First-principles data

| Crystal | Symmetry | System | Functional | Remark | Result |
|---|---|---|---|---|---|
| amorphous Ga-Zn-O with Ga:Zn = 5:1 | - | H atom (neighbours Ga at 1.68 Å (which has 2 O), Ga at 1.74 Å (4 O); nearest O at 2.52 and 2.67 Å) at an O vacancy holding one H (charge 0; as H on metal; the missing O was bonded to 3 Ga; nearest metals Ga at 1.6 Å, Ga at 1.8 Å, Ga at 2.3 Å, Ga at 3.4 Å and Ga at 3.5 Å) | LAK on r²SCAN geometries | a learned potential made the glass; this form is never the stable one in HSE06 | s-orbital spin population in the atom's PAW sphere 0.034 electrons |
| Co(CO)<sub>3</sub>(NO)/hydroxylated anatase TiO<sub>2</sub>(001), terminal OH density 4.7 nm⁻² | - | molecular adsorbate, areal density 0.78 nm⁻² | r²SCAN+rVV10 | the real surface's reconstruction is left out | net atoms-in-molecules (Bader) charge on the adsorbate 0.00 e; vacuum level shift upon adsorption -0.04 eV |
| aqueous deprotonation with ligand loss [Cu(C<sub>3</sub>H<sub>3</sub>O<sub>4</sub>)(H<sub>2</sub>O)<sub>4</sub>]⁺ → [Cu(C<sub>3</sub>H<sub>2</sub>O<sub>4</sub>)(H<sub>2</sub>O)<sub>3</sub>] + H<sub>2</sub>O + H⁺ | - | ligand, in any protonation state: malonate | r²SCAN-D4/SMD//B3LYP-D4 with 12 explicit outer waters | the same calculation in ωB97M-V/SMD missed its lab check; the method's mean absolute error on like measurements is 2.6 log units | pKa value at 25 °C -2.6 |
| cyclo[C(C(CH<sub>3</sub>)<sub>2</sub>)CHCHC(CH<sub>3</sub>)CHCH] adsorbate on the (10-11) surface of ruthenium | - | - | rev-vdW-DF2 | - | closest C(ads)–Ru(surf) contact 2.16 angstrom; r<sub>max</sub>(C–C), adsorbate-internal bonds 1.52 angstrom |
| bond scission of adsorbed SiIOH that gives OH* and SiI* on the Si-terminated (110) surface of Mo<sub>3</sub>Si | - | - | harmonic transition-state theory on optB88-vdW//rev-vdW-DF2 | the same calculation in rev-vdW-DF2 missed its lab check on barriers | log10 k<sub>f</sub>(200 °C) in s⁻¹ 6.0; log10 k<sub>f</sub>(300 °C) in s⁻¹ 7.1; log10 k<sub>f</sub>(400 °C) in s⁻¹ 7.9; log10 of the backward rate constant in site⁻¹ s⁻¹ at 300 °C and unit coverages 9.9 |
| hexagonal GaN | - | As<sub>N</sub>-As<sub>N</sub> associate, lowest-energy configuration for each charge state | HSE06 | not checked against measurements | change in defect formation energy at -1.5% volumetric strain under hydrostatic deformation, charge state 0 653 meV; change in defect formation energy at +1.5% volumetric strain under hydrostatic deformation, charge state 0 -636 meV; change in defect formation energy at -2% biaxial strain in the (001) plane for charge state 0 1273 meV; change in defect formation energy at +2% biaxial strain in the (001) plane for charge state 0 -1219 meV; strain-induced shift in formation energy for the lowest-energy defect orientation, uniaxial stress along [100], -1% strain, q = 0 203 meV; strain-induced shift in formation energy for the lowest-energy defect orientation, uniaxial stress along [100], +1% strain, q = 0 -217 meV |
| HfO2 | P42/nmc | Gd on Hf's site, with the pure elements as reservoirs | rev-vdW-DF2 with HSE06 band edges | the guest's 4f shell is frozen; not checked against measurements | formation energy (E<sub>F</sub> = E<sub>g</sub>/2) 0.64 eV; energetically most favorable charge state, Fermi level halfway between VBM and CBM -1 e |
| a-InGaZnO (In:Ga:Zn = 2:1:1) | - | O atom (bonded to 2 In and 2 Zn; 2.89 Å from the defect) at interstitial H (charge -1; as a hydroxyl; nearest metals Zn at 2.4 Å, Zn at 2.5 Å, In at 2.6 Å, In at 2.8 Å and In at 3.0 Å) | HSE06 on r²SCAN geometries | such values missed their lab check; a learned potential made the glass; metals trap two of the electrons, and in HSE06 such forms are almost never as stable as charge +1 | ¹⁷O quadrupole coupling constant (C_Q) -2.83 MHz |
| unsupported 6-cation-layer ZrO<sub>2</sub> (010) slab cleaved from the monoclinic P21/c phase | - | 1 O adsorbed as peroxide per 27 Å² cell on each surface | r²SCAN+rVV10 | the same calculation in HSE06 missed its lab check; the k-mesh can miss a band edge | ionization energy from the bulk VBM averaged over both surfaces 8.10 eV |
| the reactant complex of the gas-phase oxidative addition MoBr4 + NH3 → MoH(NH2)Br4 | - | triplet | PW6B95-D3(BJ)//ωB97X-D3(BJ) | not checked against measurements | H<sub>rel</sub> (298 K, separated reactants as zero) -95.9 kJ/mol |
| In<sub>2</sub>O<sub>3</sub> in the amorphous phase | - | O atom (bonded to 3 In at 2.06 to 2.23 Å), quenched sample no. 3, free of defects | HSE06 on r²SCAN geometries | such values missed their lab check; a learned potential made the glass; the sign means little, as η is near 1 | ¹⁷O quadrupole coupling constant (C_Q) 2.04 MHz |
| (0001)-oriented β-Si<sub>3</sub>N<sub>4</sub> with 6.0 NH<sub>2</sub> and 6.0 NH surface species per nm² | - | loss peak (mostly the antisymmetric N-H stretch of weakly hydrogen-bonded NH2 bonded to Si) in the infrared difference spectrum (after less before, reacting groups only, field normal to the surface, 20 cm-1 line width) of the step N-H* + Hf(NEtMe)4 → N-Hf(NEtMe)3* + HNEtMe, slab model with a cell area of 1.5 nm² | r²SCAN+rVV10 | not checked against measurements; the product may have lower forms | decrease in IR intensity per cell (single-line equivalent, matched by peak height) 18 km/mol |
| gaseous TaBr | - | name: tantalum monobromide | ωB97M-V//ωB97X-D3(BJ) | - | proportion of Ta 5d character in the extra electron's orbital in the optimised anion structure 92 %; proportion of Br 4p character in the extra electron's orbital in the optimised anion structure 4 %; root-mean-square radius of the excess electron's orbital at the optimized anion geometry 1.5 angstrom |
| α-quartz SiO<sub>2</sub> | - | S<sub>O</sub>-H<sub>i</sub> associate, defect charge of +1 | r2SCAN | such values missed their lab check | initial-state O 1s BE shift vs. pristine bulk (one atom, 2.5 Å from defect center) 1.19 eV; O 1s E<sub>B</sub>(defective) − E<sub>B</sub>(pristine), initial state only, single atom, 3rd highest value of 3 kinds of site at 2.7 Å from the defect centre 0.86 eV; O 1s BE shift vs. defect-free bulk in the initial-state approximation (single atom 2.7 Å from the defect centre, 2nd highest in value of 3 environments at this distance) 1.14 eV; initial-state O 1s BE shift vs. pristine bulk (one atom at 2.7 Å from the defect center, highest-valued of 3 distinct environments there) 1.24 eV; initial-state O 1s BE shift vs. pristine bulk (one atom, 2.9 Å from defect center) 1.21 eV; initial-state O 1s BE shift vs. pristine bulk (one atom, 3.3 Å from defect center) 1.28 eV |
| W on Zr's site in free-standing monolayer 1T-ZrS2 | - | - | r²SCAN+rVV10 | such values missed their lab check | transition level ε(0/1-) measured from the VBM 1.19 eV; transition level ε(0/1-) measured down from the CBM 0.35 eV; ε(0/-1) − E<sub>vac</sub> -5.61 eV |
| gaseous MnI(CO)5 | - | name: pentacarbonyliodomanganese | binary-encounter-Bethe (BEB) theory on Hartree-Fock orbitals with an ωB97M-V threshold | not checked against measurements; its ionization threshold is unsure; Hartree-Fock's electronic state may differ from DFT's | total ionisation cross section σ<sub>ion</sub> for 70 eV electrons 19.9 Å²; total ionisation cross section σ<sub>ion</sub> for 100 eV electrons 20.0 Å²; total ionisation cross section σ<sub>ion</sub> for 200 eV electrons 16.9 Å²; total ionisation cross section σ<sub>ion</sub> for 500 eV electrons 10.5 Å²; total ionisation cross section σ<sub>ion</sub> for 1000 eV electrons 6.53 Å² |
| the reactant complex of the gas-phase oxidative addition RhCl(CO) + SiH2Cl2 → RhH(SiHCl2)Cl(CO) | - | triplet | r²SCAN-D4//ωB97X-D3(BJ) | not checked against measurements | H<sub>rel</sub> (298 K, separated reactants as zero) -47.1 kJ/mol |
| Ruddlesden-Popper-type Ca<sub>2</sub>HfO<sub>4</sub> | - | (001) film at +2% biaxial strain, space group Pbca, the ideal Ruddlesden-Popper cell's axes a ≤ b, single domain at 0 K and fixed strain | LDA | not checked against measurements | average static dielectric constant 20.1; static dielectric constant perpendicular to the film 13.2; static dielectric constant along a 23.5; b-axis static k value 23.5; static relative permittivity along the c axis 13.2 |
| bilayer of a-Al<sub>2</sub>O<sub>3</sub> on top of a-In<sub>3</sub>GaZn<sub>2</sub>O<sub>8</sub> | - | Zn atom (bonded to 2 O at 1.92 to 2.04 Å and 1 In at 2.60 Å; 1.5 Å from the defect's centre; 2.5 Å into the amorphous In3GaZn2O8 from the interface) at an O vacancy (charge 0; 2.8 Å into the amorphous In3GaZn2O8 from the interface) in a stack | HSE06 ΔSCF | atoms' shifts narrowly missed their lab check; one small model of the interface; includes a wider rearrangement of the stack | Zn 2p BE shift vs. the same atom without the defect -0.03 eV |
| fluorite AuAl2(110) with a flat, clean surface | - | surface cell area 153 Å² | r²SCAN + Boltzmann transport | this method missed its lab check on pure metals; the bare face reconstructs in this cell | diffuse scattering fraction 1 - p (0 for specular scattering) 0.285; resistivity size-effect coefficient per surface, Δρ × t, thick-film limit, average over current directions 5.06 μΩ cm nm; (ρ − ρ<sub>bulk</sub>)·d per surface of a thick film, current parallel to [1-10] 3.41 μΩ cm nm; (ρ − ρ<sub>bulk</sub>)·d per surface of a thick film, current parallel to [001] 6.65 μΩ cm nm; surface diffuseness 1 − p of the unrelaxed structure (0 = fully specular) 0.224; thickness-normalised excess resistivity Δρ·d for one surface of a thick film, 100% diffuse scattering 17.76 μΩ cm nm |
| single adatom of Cu on Co(0001) with one quarter of its top-layer sites taken by Cr | - | - | RPBE | the added element's arrangement is assumed | closest Co separation at the energetically most favourable adsorption site 2.43 angstrom; height h at the preferred adsorption site, above the top atom of the clean surface 1.75 angstrom; Bader charge q in the most favorable site -0.03 e; adatom spin moment magnitude (Hirshfeld) at the preferred adsorption site 0.04 μB |
| amorphous In-Ga-Zn oxide (In:Ga:Zn = 4:1:1) | - | nearest metal to an H on metal at interstitial H (charge -1) | HSE06 ΔSCF on r²SCAN geometries | not checked against measurements; a learned potential made the glass; without the cell's charged background, about 0.2 eV higher per unit of positive charge; some sites include a lasting rearrangement of the glass; most sites probably have a lower form | mean Zn 2p core-level binding-energy shift over 5 Zn sites (relative to the Zn mean in the defect-free film) 0.00 eV; minimum Zn 2p core-level binding-energy shift over 5 Zn sites (relative to the Zn mean in the defect-free film) -0.15 eV; highest zinc 2p binding-energy shift among the 5 sites occupied by zinc, with that element's mean in the defect-free film taken as zero 0.11 eV |
| amorphous InGaZnO4 of low density (5.53 g/cm³) | - | O atom (bonded to 1 In and 2 Ga; 2.90 Å from the defect) at an O vacancy (charge +2; the missing O was bonded to 2 In and 1 Ga; nearest metals In at 2.2 Å, Ga at 2.3 Å, In at 2.4 Å, In at 3.3 Å and Ga at 3.6 Å) | HSE06 on r²SCAN geometries | such values missed their lab check; a learned potential made the glass | ¹⁷O quadrupole coupling constant (C_Q) 6.04 MHz |
| pair of neutral Pd and Hg atoms in vacuum | - | lowest state found, referenced to the free atoms | scalar-relativistic LDA | not checked against measurements | pair potential V(r) at r = 1.5 Å 33.00 eV; pair potential V(r) at r = 1.6 Å 20.66 eV; pair potential V(r) at r = 1.8 Å 7.164 eV; pair potential V(r) at r = 2 Å 1.521 eV; pair potential V(r) at r = 2.2 Å -0.617 eV; pair potential V(r) at r = 2.4 Å -1.243 eV |
| gaseous SnH2(OMe)2⁺ | - | doublet, cation of: dihydridodimethoxotin | ωB97X-D3(BJ) | - | bond angle ∠(O–Sn–O) 96 degrees |
| gaseous RhH(acac)I(CO) | - | acac: acetylacetonate | ωB97X-D3(BJ) | - | electric dipole moment 5.63 D |
| Sc+Nb co-substituted ZrO<sub>2</sub> with the tetragonal P42/nmc structure (cation-site fractions: 6.25% Sc, 6.25% Nb) | - | zero external stress, random alloy modelled by one Zr<sub>28</sub>Sc<sub>2</sub>Nb<sub>2</sub>O<sub>64</sub> SQS | r²SCAN+rVV10 | - | mean Bader charge on Sc atoms 2.14 e; mean Bader charge on Zr atoms 2.70 e; mean Bader charge on Nb atoms 2.85 e; mean Bader charge on O atoms -1.34 e |
| amorphous In-Ga-Zn oxide (In:Ga:Zn = 1:3:6) | - | O atom (bonded to 2 In and 2 Zn; 3.76 Å from the defect) at an O vacancy holding two H (charge 0; as two H on metals; the missing O was bonded to 1 In, 1 Ga and 2 Zn; nearest metals Ga at 1.8 Å, Zn at 1.8 Å, Zn at 2.5 Å, In at 2.9 Å and Zn at 3.5 Å) | r2SCAN | not checked against measurements; a learned potential made the glass; includes a lasting rearrangement of the glass; with the core hole its sign may differ | O 1s binding energy shift without final-state effects, relative to the O average in the defect-free film 0.01 eV; O 1s binding energy shift in the initial-state approximation, relative to the same atom without the defect 0.07 eV |
| gas-phase dissociative ionization e⁻ + InMe(SiH3) → InMe + SiH3⁺ + 2 e⁻ | - | - | CCSD(T)//ωB97X-D3(BJ) | not checked against measurements | thermochemical threshold E<sub>th</sub>(0 K) 9.11 eV |
| hydrogen interstitial close to the amorphous HfO<sub>2</sub>/amorphous SiO<sub>2</sub> interface | - | 5.5 Å from interface 2 in a-HfO<sub>2</sub>, bonded to 1 O for q = +2 and to 3 Hf for q = -1 | TASK | one site in one model; the H stays a proton, with its electrons on the stack's own atoms; the same calculation in HSE06 missed its lab check | U_eff (q = 0) -3.11 eV |
| Sn_2 on hydroxylated α-Al<sub>2</sub>O<sub>3</sub>(0001) (15.3 bridging OH nm⁻²) | - | most stable structure located, not reacted with the substrate | rev-vdW-DF2 | the same calculation in r2SCAN+rVV10 missed its lab check; the program warned about an electronic state | E<sub>b</sub>/n relative to isolated gas-phase atoms (positive = bound) 2.08 eV |
| RhGa3 | Cmcm | axes a < c < b | r²SCAN + Boltzmann transport with electron-phonon scattering | this method missed its lab check | phonon-limited electrical resistivity along a at 295 K 52.6 μΩ·cm; phonon-limited electrical resistivity along b at 295 K 27.9 μΩ·cm; phonon-limited electrical resistivity along c at 295 K 27.8 μΩ·cm; phonon-limited resistivity 3/Tr(σ) at 295 K 33.0 μΩ·cm; carrier mean free path of the electrons at 295 K, as the ρλ product over the electron-phonon resistivity 4.76 nm |